First-principles data

| Formula | Theory | Result |
|---|---|---|
| atomic Mo adsorbed on Mo(321) | rev-vdW-DF2 | shortest bond between an Mo atom of the adsorbate and an Mo atom of the surface 2.39 angstrom |
| Mo(NH2) adsorbed on Mo/N-terminated β-Mo2N(001) | rev-vdW-DF2 | shortest bond between an Mo atom of the adsorbate and an Mo atom of the surface 2.30 angstrom; d_min(Mo–N), adsorbate Mo to surface N 2.61 angstrom; d_min(N–Mo), adsorbate N to surface Mo 2.19 angstrom; r(Mo–N) within the adsorbate 2.11 angstrom; longest N–H bond in the adsorbed species 1.03 angstrom |